Calculated properties

compound; system; theory; remark; spin-up minus spin-down s-electron count in the atomic PAW sphere [electrons]; p-projected spin density integrated over the atomic PAW sphere [electrons]
InGaZnO4 in the amorphous phase; "O atom (neighbours Ga at 1.85 Å (which has 4 O), Zn at 1.89 Å (3 O), Zn at 1.97 Å (4 O); 2.65 Å from the defect) at interstitial H (charge 0; as H on metal; nearest metals Zn at 1.7 Å, Zn at 1.7 Å, Ga at 3.1 Å, Ga at 3.2 Å and Zn at 3.4 Å)"; HSE06 on r2SCAN geometries; "a learned potential made the glass; the structure isn't a minimum in HSE06; this form is never the stable one in HSE06"; 0.002; 0.107